Calculated properties

## (100) ordered In₀.₂₅Ga₀.₇₅N surface (I-42m), 9.3 Å thick
r2SCAN+rVV10 results
remark: doubtful: it includes the strain energy of another functional's geometry
surface energy per unit area: 2.5 J m⁻²

## cubic BaF2 (Fm-3m), (110) surface, 8.7 Å film
r2SCAN+rVV10 results
ionization potential: 6.8 eV

## SnGe₂Se₂Te (P3m1), bismuth incorporated on the germanium sublattice (BiGe) (site 2 of 4), on 1 of 12 sublattice sites
DFT-HSE06 results
remark: doubtful: it includes the strain energy of another functional's geometry
energy of substitution: 0.5 eV

## Ba3PtAs4 (Immm), neutral Ba vacancy (8-fold site), 40-atom cell
r2SCAN+D3(BJ) results
theoretical energy separation between the highest filled and lowest empty states: 0.000 eV

## Co₂YLa (Amm2)
DFT-PBEsol results
incompressibility: 60 GPa

## In₃MgBa (I-4m2)
DFT-r2SCAN results
mean atomic volume: 30 Å^3/atom

## (010) Nb₃AsP₂ surface (Fdd2), 3.6 Å thick
DFT-HSE06 results
remark: doubtful: it includes the strain energy of another functional's geometry
surface energy per unit area: 2.1 J m⁻²

## HgSn₅Se₆ (C2/m)
PET-OMat-S (machine-learned potential) results
enthalpy of formation: -0.4 eV atom⁻¹